With HSE06, we obtain for orthorhombic RbCaBr3 (Pnma, #62) a computed Eg of 6.0 eV.
Calculations on hexagonal KAgSe (P6_3/mmc, #194) with HSE06 yield a computed Eg of 1.1 eV.
With r2SCAN, we obtain for Co2AlB2 (Cmmm) a G of 123 GPa and a modulus of elasticity in tension of 314 GPa.
Calculations on CsAu3S2 (C2) with HSEsol yield a computed Eg^dir of 3.63 eV, a mass density of 6.10 g cm⁻³ and a ΔE vs. competing phases of 35 meV atom⁻¹.